DFT results

We ran TPSS on RbNaO [#166] (remark: doubtful: it relaxed to a cell whose proportions differ from the given one's by over 8%) and found that its heat of formation is -1.05 eV/atom.
When Ru3Ir [Pmm2] is calculated with hybrid DFT (HSE06) (remark: doubtful: it includes the strain energy of another functional's geometry), the heat of formation is -0.03 eV/atom.
When HfMoB2 [#38] is calculated with DFT (r2SCAN), the heat of formation is -0.77 eV/atom.
When Ag3H2F [I4/mmm] is calculated with TPSS (remark: doubtful: it includes the strain energy of another functional's geometry), the heat of formation is -0.04 eV/atom.